DFT results

Compound  Symmetry  System  Theory  Remark  Result
O3SnSr  R-3c  -  LDA  doubtful: it includes the strain energy of another functional's geometry  formation energy -2.57 eV/atom
Zr2NbCo2  Immm  -  r2SCAN  without LO-TO splitting  highest zone-center phonon frequency 247 cm-1
As2Cr3O2Sr2  I-4m2  -  r2SCAN  -  lowest optical phonon at the zone centre (negative if imaginary) 71.97 cm⁻¹
RhRu  P-6m2  -  PBEsol  -  elastic constant C13 194.4 GPa; elastic constant C33 618.8 GPa; elastic constant C44 119.8 GPa; Poisson's ratio (Hill average) 0.290; longitudinal speed of sound in a polycrystal 6.511 km/s; transverse speed of sound in a polycrystal 3.540 km/s
AgAu2RbSe2  C2/m  -  r2SCAN+D3(BJ)-ATM  -  mean electron effective mass 0.35 m_e
CaFeGe2Ru  I-4m2  -  optB86b-vdW  -  formation energy -0.41 eV/atom
F6Fr3Lu  I4/m  -  PBEsol  -  calculated band gap 4.74 eV
MgWRh2  P4/mmm  +3% biaxial strain in the (100) plane  r2SCAN+SOC  -  density of states within about 0.2 eV of the Fermi level 0.628 states/eV per atom; mean in-plane stress, positive in tension 8.849 GPa
SiP  R3m  +3% uniaxial strain along [1-100]  SevenNet-l3i5+D3(BJ) (machine-learned potential)  -  energy relative to the unstrained cell 6.783 meV/atom; uniaxial stress, positive in tension 3.725 GPa
CdCsI6Sc  P312  -  G0W0+BSE  -  binding energy of the lowest direct exciton 1.016 eV; energy of the lowest bright exciton 3.365 eV; refractive index at 589 nm with excitons 1.991
Rh2NiZn4  I4/mmm  -  r2SCAN  -  resistivity from phonons at 300 K (in the basal plane) 5.524 μΩ cm; resistivity from phonons at 300 K (along c) 9.217 μΩ cm; electron-phonon coupling constant λ 0.104; electrons' mean free path at 300 K 36.34 nm
BaCa2Sb2  P-3m1  -  HLE17  -  mean electron effective mass 0.72 m_e